DFT results

1. LiZn3In5Te2Se9 (C2): r2SCAN+rVV10 volume 27.6 Å3/atom
2. Hf3Zr4TaC4N4 (R-3m): DFT (r2SCAN) volume 12.1 Å3/atom
3. Zn2Sn2AsP3 (C2): r2SCANh volume 23.1 Å3/atom
4. ZnNiIn4Al4F30 (P-1): r2SCAN+rVV10 volume 11.7 Å3/atom
5. CaCu2SiS4 (I-42m): hybrid DFT (HSE06) volume 20.0 Å3/atom
6. FeAl(PO4)2 (C2): r2SCAN+U volume 15.1 Å3/atom
7. Mg2Ni4Ir9Cu5 (R3m): DFT (r2SCAN) volume 13.1 Å3/atom
8. RbSc2SnO2 (P-3m1): DFT (r2SCAN) volume 17.7 Å3/atom